Calculated properties

r2SCAN ΔSCF predicts that the O atom (of those within 4 Å) whose 1s level changes most at an O vacancy (charge +2) in underdense amorphous InGaZnO₄ of density 4.75 g/cm³ (remark: not checked against measurements; a learned potential made the glass; without the cell's charged background, about 0.2 eV higher per unit of positive charge; some sites aren't minima in HSE06; some sites include a lasting rearrangement of the glass) has an O 1s BE shift vs. the defect-free film's O mean (average of 31 sites) of 0.54 eV, an O 1s BE shift vs. the defect-free film's O mean (lowest of 31 sites) of -0.29 eV, an O 1s BE shift vs. the defect-free film's O mean (highest of 31 sites) of 1.13 eV, a relative O 1s binding energy (O mean in the defect-free film set to zero), mean across the 3 sites with 2 Ga + 1 Zn coordination of 0.75 eV, a relative O 1s binding energy (O mean in the defect-free film set to zero), mean across the 4 sites with 2 In + 1 Ga coordination of 0.22 eV and a relative O 1s binding energy (O mean in the defect-free film set to zero), mean across the 3 sites with 3 In + 1 Zn coordination of 0.08 eV.